{"compound": "RuSi", "space_group": "Pm3̄m, cubic", "system": "Hf substitutional on Ru", "method": "RPBE on r²SCAN geometries", "remark": "not checked against measurements; may not be converged with the cell's size", "defect formation energy of dissolved Hf, chemical potentials fixed by bulk Hf and bulk Ru [eV]": 2.24}
{"compound": "AlV₂C", "space_group": "P6₃/mmc, hexagonal", "system": "Ag substitutional on Al", "method": "RPBE on r²SCAN geometries", "remark": "not checked against measurements", "defect formation energy of dissolved Ag, chemical potentials fixed by bulk Ag and bulk Al [eV]": 1.22}
{"compound": "AlRh", "space_group": "Pm3̄m, cubic", "system": "Sc substitutional on Rh, rich limits set by the pure elements or spontaneous vacancies, ignoring other compounds", "method": "RPBE on r²SCAN geometries", "remark": "not checked against measurements; may not be converged with the cell's size", "Sc impurity formation energy in the Rh-rich limit, referenced to bulk Sc [eV]": 2.11, "Sc impurity formation energy in the Al-rich limit, referenced to bulk Sc [eV]": 0.52}
{"compound": "TiN", "space_group": "Fm-3m", "system": "In on Ti's site", "method": "RPBE on r²SCAN geometries", "remark": "not checked against measurements", "defect formation energy of dissolved In, chemical potentials fixed by bulk In and bulk Ti [eV]": 5.97}
{"compound": "an extra Pd atom in amorphous Ta39Al14N47", "system": "relaxed from the largest voids, mean over sites", "method": "PBEsol on r²SCAN geometries", "remark": "not checked against measurements; a learned potential made the glass", "insertion energy relative to bulk Pd [eV]": 0.78}
{"compound": "interstitially incorporated Y in amorphous Ru₈₀P₂₀", "system": "relaxed from the largest voids, mean over sites", "method": "RPBE on r²SCAN geometries", "remark": "not checked against measurements; a learned potential made the glass", "insertion energy relative to bulk Y [eV]": -0.41}
{"compound": "MoP", "space_group": "P6̄m2, hexagonal", "system": "Ga substitutional on Mo", "method": "RPBE on r²SCAN geometries", "remark": "not checked against measurements", "defect formation energy of dissolved Ga, chemical potentials fixed by bulk Ga and bulk Mo [eV]": 3.38}
{"compound": "TiB₂", "space_group": "P6/mmm, hexagonal", "system": "Pt substitutional on Ti", "method": "RPBE on r²SCAN geometries", "remark": "not checked against measurements; may not be converged with the cell's size", "defect formation energy of dissolved Pt, chemical potentials fixed by bulk Pt and bulk Ti [eV]": 5.66}
{"compound": "AlMo₃", "space_group": "Pm3̄n, cubic", "system": "Be substitutional on Al", "method": "PBEsol on r²SCAN geometries", "remark": "not checked against measurements", "defect formation energy of dissolved Be, chemical potentials fixed by bulk Be and bulk Al [eV]": 0.84}
{"compound": "Ni₃Si", "space_group": "Pm3̄m, cubic", "system": "chlorine trapped by the silicon vacancy, Cl next to 12 Ni, including the vacancy's formation, Cl taken from Cl2 gas, removed Si referred to the pure element", "method": "r²SCAN+rVV10 on rescaled r²SCAN geometries", "remark": "not checked against measurements", "solution energy without ZPE correction [eV]": 4.45, "dissolution energy with r2SCAN zero-point correction [eV]": 4.45}
{"compound": "GeSe₂ in the amorphous state", "system": "one H2 molecule, at one cell's lowest site, centred 3.24 Å from the nearest atom of the undisturbed glass, closest contact H to Se 3.01 Å", "method": "PBE0-D3(BJ) on r²SCAN+rVV10 geometries", "remark": "not checked against measurements; a learned potential made the glass", "incorporation energy E_inc (free-gas reference, negative means bound) [eV]": -0.16}
{"compound": "SnO₂ in the amorphous state", "system": "one Ne atom, at one cell's lowest site, centred 2.35 Å from the nearest atom of the undisturbed glass, closest contact Ne to O 2.45 Å", "method": "r²SCAN+rVV10", "remark": "not checked against measurements; a learned potential made the glass", "incorporation energy E_inc (free-gas reference, negative means bound) [eV]": 0.48, "ZPE correction to the solution energy [eV]": 0.04}
{"compound": "Al₂Au", "space_group": "Fm3̄m, cubic", "system": "Mg substitutional on Au, rich limits set by the pure elements or spontaneous vacancies, ignoring other compounds", "method": "DFT (r2SCAN)", "remark": "not checked against measurements", "Mg impurity formation energy in the Au-rich limit, referenced to bulk Mg [eV]": 3.16, "Mg impurity formation energy in the Al-rich limit, referenced to bulk Mg [eV]": 1.70}
{"compound": "interstitially incorporated Ir in amorphous Zr₂Al₂O₇", "system": "charge +3, Fermi level at mid-gap, mean over cells' lowest sites", "method": "DD-PBE0 on r²SCAN geometries", "remark": "not checked against measurements; a learned potential made the glass", "solution energy (atomic Ir reference) [eV]": -3.11}
{"compound": "amorphous Y2Si2O7", "system": "one H2O molecule, at one cell's lowest site, centred 2.55 Å from the nearest atom of the undisturbed glass, closest contact H to O 1.66 Å", "method": "r²SCAN+rVV10", "remark": "not checked against measurements; a learned potential made the glass; for the intact gas, which may also react with the glass", "incorporation energy E_inc (free-gas reference, negative means bound) [eV]": -1.24, "ZPE correction to the solution energy [eV]": 0.13}
{"compound": "interstitially incorporated Pt in amorphous TiSi", "system": "relaxed from the largest voids, mean over sites", "method": "RPBE on r²SCAN geometries", "remark": "not checked against measurements; a learned potential made the glass", "insertion energy relative to bulk Pt [eV]": -1.22}
{"compound": "ZrB₂", "space_group": "P6/mmm, hexagonal", "system": "Rh substitutional on Zr, rich limits set by the pure elements or spontaneous vacancies, ignoring other compounds", "method": "DFT (r2SCAN)", "remark": "not checked against measurements; may not be converged with the cell's size", "Rh impurity formation energy in the Zr-rich limit, referenced to bulk Rh [eV]": 4.73, "Rh impurity formation energy in the B-rich limit, referenced to bulk Rh [eV]": 1.53}
{"compound": "Ti₂N", "space_group": "P4₂/mnm, tetragonal", "system": "interstitial Zn", "method": "DFT (r2SCAN)", "remark": "not checked against measurements", "heat of solution of Zn from bulk zinc [eV]": 3.98}
{"compound": "W₂C", "space_group": "P3̄1m, trigonal", "system": "Sb substitutional on C, the lowest of the inequivalent sites, rich limits set by the pure elements or spontaneous vacancies, ignoring other compounds", "method": "optB86b-vdW on r²SCAN geometries", "remark": "not checked against measurements", "Sb impurity formation energy in the W-rich limit, referenced to bulk Sb [eV]": 7.16, "Sb impurity formation energy in the C-rich limit, referenced to bulk Sb [eV]": 7.31}
{"compound": "Ta2C", "space_group": "P-3m1", "system": "interstitial Au", "method": "PBEsol on r²SCAN geometries", "remark": "not checked against measurements", "heat of solution of Au from bulk gold [eV]": 6.55}
{"compound": "RhSi", "space_group": "Pnma", "system": "P trapped at a vacancy of Si, P next to 6 Rh and 2 Si, including the vacancy's formation, P taken from P2 gas, removed Si referred to the pure element", "method": "PBEsol on rescaled r²SCAN geometries", "remark": "not checked against measurements", "solution energy without ZPE correction [eV]": -0.89, "dissolution energy with r2SCAN zero-point correction [eV]": -0.86}
{"compound": "ScAl₃", "space_group": "Pm3̄m, cubic", "system": "bromine trapped by the aluminum vacancy, Br next to 4 Sc and 8 Al, including the vacancy's formation, Br taken from Br2 gas, removed Al referred to the pure element", "method": "RPBE on rescaled r²SCAN geometries", "remark": "not checked against measurements", "solution energy without ZPE correction [eV]": 2.13, "dissolution energy with r2SCAN zero-point correction [eV]": 2.14}
{"compound": "AlSc", "space_group": "Pm3̄m, cubic", "system": "K substitutional on Al", "method": "DFT (r2SCAN)", "remark": "not checked against measurements", "defect formation energy of dissolved K, chemical potentials fixed by bulk K and bulk Al [eV]": 4.49}
{"compound": "ZrC", "space_group": "Fm3̄m, cubic", "system": "Na substitutional on Zr, rich limits set by the pure elements or spontaneous vacancies, ignoring other compounds", "method": "DFT (r2SCAN)", "remark": "not checked against measurements", "Na impurity formation energy in the Zr-rich limit, referenced to bulk Na [eV]": 6.20, "Na impurity formation energy in the C-rich limit, referenced to bulk Na [eV]": 5.06}